Simulation summary

r²SCAN gives Zr2GaN (P63/mmc) an interband ε2 (0.5 eV) of 24, an interband ε2 (0.75 eV) of 25, an interband ε2 (1 eV) of 29, an interband ε2 (1.25 eV) of 28, an interband ε2 (1.5 eV) of 22 and an interband ε2 (2 eV) of 22. r²SCAN predicts that Ba2NiRh3Sn4 (P-4m2) has an interband ε2 (0.5 eV) of 69, an interband ε2 (0.75 eV) of 45, an interband ε2 (1 eV) of 31, an interband ε2 (1.25 eV) of 22, an interband ε2 (1.5 eV) of 15 and an interband ε2 (2 eV) of 12. r²SCAN predicts that full-Heusler Pd2HfIn has an interband ε2 (0.5 eV) of 44, an interband ε2 (0.75 eV) of 33, an interband ε2 (1 eV) of 44, an interband ε2 (1.25 eV) of 28, an interband ε2 (1.5 eV) of 16 and an interband ε2 (2 eV) of 7.1. r²SCAN predicts that Sc3NiRu2In3 (P-62m) has an interband ε2 (0.5 eV) of 100, an interband ε2 (0.75 eV) of 74, an interband ε2 (1 eV) of 29, an interband ε2 (1.25 eV) of 23, an interband ε2 (1.5 eV) of 19 and an interband ε2 (2 eV) of 17. r²SCAN predicts that Mg5TaPt6 (Cmmm) has an interband ε2 (0.5 eV) of 57, an interband ε2 (0.75 eV) of 32, an interband ε2 (1 eV) of 27, an interband ε2 (1.25 eV) of 27, an interband ε2 (1.5 eV) of 24 and an interband ε2 (2 eV) of 24. r2SCAN+rVV10 gives Bi2Te (P-3m1) an interband ε2 (0.5 eV) of 43, an interband ε2 (0.75 eV) of 39, an interband ε2 (1 eV) of 38, an interband ε2 (1.25 eV) of 39, an interband ε2 (1.5 eV) of 41 and an interband ε2 (2 eV) of 51. r²SCAN predicts that SrPdSn6 (Amm2) has an interband ε2 (3 eV) of 12 and an interband ε2 (5 eV) of 5.3. r²SCAN gives Ca3Ni7Al2 (R-3m) an interband ε2 (0.5 eV) of 100, an interband ε2 (0.75 eV) of 64, an interband ε2 (1 eV) of 48, an interband ε2 (1.25 eV) of 30, an interband ε2 (1.5 eV) of 22 and an interband ε2 (2 eV) of 14. r²SCAN predicts that La2Pd3Sn2 (C2/m) has an interband ε2 (3 eV) of 11 and an interband ε2 (5 eV) of 7.4. r²SCAN gives YNi2In2 (P4/nmm) an interband ε2 (3 eV) of 8.9 and an interband ε2 (5 eV) of 7.7. r²SCAN predicts that Sr2Cu3GaSn4 (P-4m2) has an interband ε2 (3 eV) of 16 and an interband ε2 (5 eV) of 6.1. r²SCAN gives AgRhSnS3 (Cmcm) an interband ε2 (0.5 eV) of 6.4, an interband ε2 (0.75 eV) of 12, an interband ε2 (1 eV) of 7.6, an interband ε2 (1.25 eV) of 6.4, an interband ε2 (1.5 eV) of 6.7 and an interband ε2 (2 eV) of 12. r²SCAN gives Ni2TiGa (P63/mmc) an interband ε2 (3 eV) of 22 and an interband ε2 (5 eV) of 6.4. r²SCAN gives YbPdSn (Pnma) an interband ε2 (3 eV) of 9.7 and an interband ε2 (5 eV) of 7.2. r²SCAN gives Sc3IrAu2 (P4/mmm) an interband ε2 (0.5 eV) of 69, an interband ε2 (0.75 eV) of 36, an interband ε2 (1 eV) of 26, an interband ε2 (1.25 eV) of 13, an interband ε2 (1.5 eV) of 10 and an interband ε2 (2 eV) of 6.3. r²SCAN predicts that Sc8Ge3PS4 (R-3m) has an interband ε2 (3 eV) of 9.5 and an interband ε2 (5 eV) of 6.8. r²SCAN predicts that Heusler LiAg2Sn has an interband ε2 (3 eV) of 17 and an interband ε2 (5 eV) of 4.4. r²SCAN gives Ba3Zn2Ga2 (C2/m) an interband ε2 (3 eV) of 7.7 and an interband ε2 (5 eV) of 4.6. r²SCAN predicts that Ag5CuSe4 (Immm) has an interband ε2 (0.5 eV) of 12, an interband ε2 (0.75 eV) of 9.3, an interband ε2 (1 eV) of 8.8, an interband ε2 (1.25 eV) of 5.4, an interband ε2 (1.5 eV) of 2.6 and an interband ε2 (2 eV) of 3.5. r²SCAN predicts that BaNiZn4 (Immm) has an interband ε2 (3 eV) of 9.7 and an interband ε2 (5 eV) of 4.2. r²SCAN gives Zr5Sn3B (P63/mcm) an interband ε2 (3 eV) of 14 and an interband ε2 (5 eV) of 11. r²SCAN gives SrScZrPt2 (I-4m2) an interband ε2 (0.5 eV) of 62, an interband ε2 (0.75 eV) of 36, an interband ε2 (1 eV) of 18, an interband ε2 (1.25 eV) of 16, an interband ε2 (1.5 eV) of 15 and an interband ε2 (2 eV) of 15. r²SCAN gives Ag4Al7 (C2/m) an interband ε2 (3 eV) of 12 and an interband ε2 (5 eV) of 2.5. r²SCAN predicts that MgPd2In (P4/mmm) has an interband ε2 (3 eV) of 6.9 and an interband ε2 (5 eV) of 5.6. r²SCAN gives ScRhAl5 (P4/mmm) an interband ε2 (3 eV) of 15 and an interband ε2 (5 eV) of 9.0. r²SCAN gives Ni2CoGe (I4/mmm) an interband ε2 (0.5 eV) of 69, an interband ε2 (0.75 eV) of 73, an interband ε2 (1 eV) of 57, an interband ε2 (1.25 eV) of 39, an interband ε2 (1.5 eV) of 35 and an interband ε2 (2 eV) of 25. r²SCAN gives ScTiTa2C4 (P2/m) an interband ε2 (3 eV) of 14 and an interband ε2 (5 eV) of 11. r²SCAN gives MgAgZn3 (P21/m) an interband ε2 (3 eV) of 11 and an interband ε2 (5 eV) of 2.3. r²SCAN predicts that La5CuAg4 (P4/mmm) has an interband ε2 (3 eV) of 7.3 and an interband ε2 (5 eV) of 5.1. r²SCAN gives Pd3AgAu3 (P63/m) an interband ε2 (3 eV) of 11 and an interband ε2 (5 eV) of 5.1. r²SCAN predicts that Ni2Al (Pnma) has an interband ε2 (3 eV) of 8.7 and an interband ε2 (5 eV) of 11. r²SCAN predicts that RbHg2 (Imma) has an interband ε2 (0.5 eV) of 20, an interband ε2 (0.75 eV) of 16, an interband ε2 (1 eV) of 11, an interband ε2 (1.25 eV) of 3.7, an interband ε2 (1.5 eV) of 2.5 and an interband ε2 (2 eV) of 3.3.